In2SbP (No. 115) by r2SCAN+rVV10 => density 5.33 g/cm^3, decomposition energy (negative if stable) 43 meV/atom, cohesive energy 3.14 eV/atom
TiMoRe2 (No. 225) by DFT (r2SCAN) => density 14.24 g/cm^3, decomposition energy (negative if stable) -30 meV/atom, cohesive energy 6.61 eV/atom, density of states at the Fermi level 0.32 per eV per atom
Sr4GaSi3 (No. 25) by DFT (PBEsol) => density 3.79 g/cm^3, decomposition energy (negative if stable) 2 meV/atom, density of states at the Fermi level 0.34 per eV per atom
hexagonal antiperovskite LiBa3N by DFT (r2SCAN) => density 3.50 g/cm^3, decomposition energy (negative if stable) -12 meV/atom, cohesive energy 2.87 eV/atom, density of states at the Fermi level 0.59 per eV per atom
černýite (Cu2CdSnS4) by DFT (r2SCAN) => density 4.76 g/cm^3, decomposition energy (negative if stable) 6 meV/atom, cohesive energy 3.52 eV/atom; vs experimental value: density 4.766 g/cm³ (tetragonal, X-ray density)
delafossite CuAlO2 (R-3m) by DFT (r2SCAN) => density 5.14 g/cm^3, decomposition energy (negative if stable) -27 meV/atom, cohesive energy 5.58 eV/atom; vs experimental value: density 5.06 g/cm³ (delafossite)
Mn3As (Cmcm) by DFT (r2SCAN) => density 6.51 g/cm^3, decomposition energy (negative if stable) -2 meV/atom, cohesive energy 3.41 eV/atom, density of states at the Fermi level 0.57 per eV per atom
AlTa2O6 (P42/mnm) by DFT (r2SCAN) => density 8.36 g/cm^3, decomposition energy (negative if stable) 34 meV/atom, cohesive energy 7.13 eV/atom
SrCu3As2 (C2/m) by DFT (r2SCAN) => density 6.64 g/cm^3, decomposition energy (negative if stable) 5 meV/atom, cohesive energy 3.71 eV/atom, density of states at the Fermi level 0.27 per eV per atom
LiY2TlO (No. 123) by DFT (r2SCAN) => density 6.93 g/cm^3, decomposition energy (negative if stable) -18 meV/atom, cohesive energy 4.51 eV/atom, density of states at the Fermi level 0.20 per eV per atom
BeCdGe2As4 (I-42m) by r2SCAN+rVV10 => density 5.33 g/cm^3, decomposition energy (negative if stable) 48 meV/atom, cohesive energy 3.34 eV/atom
LaTaN3 (No. 12) by DFT (r2SCAN) => density 8.11 g/cm^3, decomposition energy (negative if stable) 89 meV/atom, cohesive energy 6.59 eV/atom
ErZn2 (No. 74) by DFT (PBEsol) => density 8.88 g/cm^3, decomposition energy (negative if stable) -41 meV/atom, density of states at the Fermi level 0.58 per eV per atom
Ti6SiN4 (Cmcm) by DFT (r2SCAN) => density 5.05 g/cm^3, decomposition energy (negative if stable) 35 meV/atom, cohesive energy 6.33 eV/atom, density of states at the Fermi level 0.54 per eV per atom
Y2AgAl3 (No. 8) by DFT (r2SCAN) => density 4.75 g/cm^3, decomposition energy (negative if stable) 21 meV/atom, cohesive energy 4.15 eV/atom, density of states at the Fermi level 0.46 per eV per atom
Fe3Al (No. 225) by DFT (r2SCAN) => density 6.67 g/cm^3, decomposition energy (negative if stable) 46 meV/atom, cohesive energy 4.54 eV/atom, density of states at the Fermi level 1.13 per eV per atom; vs experimental value: density 6.72 g/cm³ (DO3, listed for Cr-containing Fe3Al (about 5% Cr, minor Mo, Nb, Zr, B))